{"compound": "cubic PrCd(100)/cubic MgO(100) interface", "method": "r2SCAN+rVV10 with HSE06 band edges", "remark": "this method failed a lab check: a barrier's change between two metals on one substrate; 4f levels left out", "electron barrier [eV]": 1.83, "hole barrier [eV]": 4.87}
{"compound": "ML MoTe₂ contacted by Ti₃C₂Cl₂", "method": "r2SCAN+rVV10 with HSE06 band edges", "remark": "this method failed a lab check: a barrier's change between two contacts, against spectra", "electron barrier [eV]": 0.881, "hole barrier [eV]": 0.495}
{"compound": "cubic Al(100)/cubic AlSb(100) interface, coincidence cell 2", "method": "r2SCAN+rVV10 with HSE06 band edges", "remark": "this method failed a lab check: a barrier's change between two metals on one substrate", "electron barrier [eV]": 1.10, "hole barrier [eV]": 0.457}
{"compound": "amorphous HfMgO3 on 4H-SiC", "method": "r2SCAN with hybrid band edges", "remark": "a learned potential made the glass; this method failed a lab check: barrier for electrons", "electron barrier [eV]": 0.635}
{"compound": "Er/In₂AsP(001) interface", "method": "r2SCAN with HSE06 band edges", "remark": "this method failed a lab check: a barrier's change between two contacts on one III–V crystal; this method failed a lab check: a barrier's change between two nitrides or other such compounds on Si or Ge; 4f levels left out", "electron barrier [eV]": -0.509, "hole barrier [eV]": 1.26}
{"compound": "ML ZrSe₃ contacted by TaN(100)", "method": "r2SCAN+rVV10 with HSE06 band edges", "remark": "the sheet didn't stay whole; this method failed a lab check: a barrier's change between two contacts, against spectra", "electron barrier [eV]": 0.261, "hole barrier [eV]": 0.963}
{"compound": "cubic TiRe(100)/cubic MgO(100) interface, coincidence cell 2", "method": "r2SCAN+rVV10 with HSE06 band edges", "remark": "this method failed a lab check: a barrier's change between two metals on one substrate", "electron barrier [eV]": 2.40, "hole barrier [eV]": 4.29}
{"compound": "Pm-3m Ti3AlN(100) on P42/mnm SnO2(100), fit 3", "method": "r2SCAN+rVV10 with HSE06 band edges", "remark": "this method failed a lab check: a barrier's change between two metals on one substrate", "electron barrier [eV]": -0.513, "hole barrier [eV]": 3.37}
{"compound": "hexagonal PtSb(10-10)/cubic Li₂Te(111) interface, coincidence cell 2", "method": "r2SCAN+rVV10 with HSE06 band edges", "remark": "this method failed a lab check: a barrier's change between two metals on one substrate", "electron barrier [eV]": 1.89, "hole barrier [eV]": 1.03}
{"compound": "Rh(001) deposited on ZnWO₄(010)", "method": "r2SCAN+rVV10 with HSE06 band edges", "electron barrier [eV]": 0.889}
{"compound": "P21/m ZrTe3(001) on Imma Zn2SnO4(001) [spinel (100)]", "method": "r2SCAN+rVV10 with HSE06 band edges", "remark": "this method failed a lab check: a barrier's change between two metals on one substrate", "electron barrier [eV]": 1.32, "hole barrier [eV]": 1.50}
{"compound": "TiAl on CdSe(000-1)", "method": "r2SCAN with HSE06 band edges", "remark": "this method failed a lab check: a barrier's change between two contacts on one III–V crystal; this method failed a lab check: a barrier's change between two nitrides or other such compounds on Si or Ge", "electron barrier [eV]": 0.213, "hole barrier [eV]": 1.20}
{"compound": "tetragonal RuO₂(101)/monoclinic ZrO₂(110) interface", "method": "r2SCAN+rVV10 with HSE06 band edges", "remark": "this method failed a lab check: a barrier's change between two metals on one substrate", "electron barrier [eV]": 2.80, "hole barrier [eV]": 2.40}
{"compound": "I4/mmm WSi2(001) on Fm-3m MgO(100)", "method": "r2SCAN+rVV10 with HSE06 band edges", "remark": "this method failed a lab check: a barrier's change between two metals on one substrate", "electron barrier [eV]": 3.04, "hole barrier [eV]": 3.65}
{"compound": "cubic CoGa(110)/hexagonal CdSe(11-20) interface", "method": "r2SCAN+rVV10 with HSE06 band edges", "remark": "this method failed a lab check: a barrier's change between two metals on one substrate", "electron barrier [eV]": -0.142, "hole barrier [eV]": 1.60}
{"compound": "Fd-3m PrMg2(100) on Fm-3m SrSe(100)", "method": "r2SCAN+rVV10 with HSE06 band edges", "remark": "this method failed a lab check: a barrier's change between two metals on one substrate; 4f levels left out", "electron barrier [eV]": 0.341, "hole barrier [eV]": 2.60}
{"compound": "Ir(001) deposited on Hf-terminated SrHfO₃(010)", "method": "r2SCAN+rVV10 with HSE06 band edges", "electron barrier [eV]": 3.08}
{"compound": "tetragonal Ti₅Si₄(001)/cubic SrS(100) interface", "method": "r2SCAN+rVV10 with HSE06 band edges", "remark": "this method failed a lab check: a barrier's change between two metals on one substrate", "electron barrier [eV]": 0.423, "hole barrier [eV]": 2.99}
{"compound": "monolayer ZrS3 on Pt(111)", "method": "r2SCAN+rVV10 with HSE06 band edges", "remark": "this method failed a lab check: a barrier's change between two contacts, against spectra", "electron barrier [eV]": 0.219, "hole barrier [eV]": 1.80}
{"compound": "Fm-3m TiN(100) on F-43m BAs(100)", "method": "r2SCAN+rVV10 with HSE06 band edges", "remark": "this method failed a lab check: a barrier's change between two metals on one substrate", "electron barrier [eV]": 1.47, "hole barrier [eV]": 0.288}
{"compound": "hexagonal Ti(10-10)/cubic GaN(100) interface", "method": "r2SCAN+rVV10 with HSE06 band edges", "remark": "this method failed a lab check: a barrier's change between two metals on one substrate", "electron barrier [eV]": 0.570, "hole barrier [eV]": 2.43, "lab value": "Ti on GaN: Schottky barrier for electrons 0.58 eV (4e+17 carriers per cm³, n-type), Schottky barrier for holes 2.3 eV (chemically cleaned, air-exposed surface, SXPS)"}
{"compound": "cubic NdPt₂(110)/cubic ZnS(110) interface", "method": "r2SCAN+rVV10 with HSE06 band edges", "remark": "this method failed a lab check: a barrier's change between two metals on one substrate; 4f levels left out", "electron barrier [eV]": 1.40, "hole barrier [eV]": 2.00}
{"compound": "Pa-3 PdAs2(110) on Pm-3m BaSnO3(110), fit 2", "method": "r2SCAN+rVV10 with HSE06 band edges", "remark": "this method failed a lab check: a barrier's change between two metals on one substrate", "electron barrier [eV]": -0.0955, "hole barrier [eV]": 2.68}
{"compound": "tetragonal Ni₂B(211)/cubic ZnS(110) interface", "method": "r2SCAN+rVV10 with HSE06 band edges", "remark": "this method failed a lab check: a barrier's change between two metals on one substrate", "electron barrier [eV]": 1.41, "hole barrier [eV]": 2.00}
{"compound": "tetragonal Ta₂Ni(101)/cubic BN(110) interface", "method": "r2SCAN+rVV10 with HSE06 band edges", "remark": "this method failed a lab check: a barrier's change between two metals on one substrate", "electron barrier [eV]": 2.99, "hole barrier [eV]": 2.80}
{"compound": "hexagonal Ru(0001)/cubic Li₂S(111) interface", "method": "r2SCAN+rVV10 with HSE06 band edges", "remark": "this method failed a lab check: a barrier's change between two metals on one substrate", "electron barrier [eV]": 1.50, "hole barrier [eV]": 2.83}
{"compound": "cubic Au(110)/hexagonal BeO(10-10) interface", "method": "r2SCAN+rVV10 with HSE06 band edges", "remark": "this method failed a lab check: a barrier's change between two metals on one substrate", "electron barrier [eV]": 5.49, "hole barrier [eV]": 4.11}
{"compound": "I4/mmm Pt2Si(101) on Fm-3m ThO2(111)", "method": "r2SCAN+rVV10 with HSE06 band edges", "remark": "this method failed a lab check: a barrier's change between two metals on one substrate", "electron barrier [eV]": 2.38, "hole barrier [eV]": 3.65}
{"compound": "cubic YH₂(111)/cubic CaF₂(111) interface", "method": "r2SCAN+rVV10 with HSE06 band edges", "remark": "this method failed a lab check: a barrier's change between two metals on one substrate", "electron barrier [eV]": 1.68, "hole barrier [eV]": 7.82}
{"compound": "cubic ZrC(100)/cubic TlCl(100) interface", "method": "r2SCAN+rVV10 with HSE06 band edges", "remark": "this method failed a lab check: a barrier's change between two metals on one substrate", "electron barrier [eV]": 0.404, "hole barrier [eV]": 1.86}
{"compound": "tetragonal RuO₂(100)/cubic ZnS(110) interface", "method": "r2SCAN+rVV10 with HSE06 band edges", "remark": "this method failed a lab check: a barrier's change between two metals on one substrate", "electron barrier [eV]": 2.22, "hole barrier [eV]": 1.19}
{"compound": "Ag on Cd2SeTe(110)", "method": "r2SCAN with HSE06 band edges", "remark": "this method failed a lab check: a barrier's change between two contacts on one III–V crystal; this method failed a lab check: a barrier's change between two nitrides or other such compounds on Si or Ge", "electron barrier [eV]": 0.0871, "hole barrier [eV]": 1.01}